Computed values

r²SCAN+rVV10 with HSE06 band edges predicts that Pb(001)/SnO2(100) has a Schottky barrier Φ_n of -0.76 eV.

r²SCAN+rVV10 predicts that YScO3(001) with a Co2AlSi2(01-11) overlayer has a closest atomic contact across the interface of 1.70 Å and an interfacial dipole energy of 1.60 eV.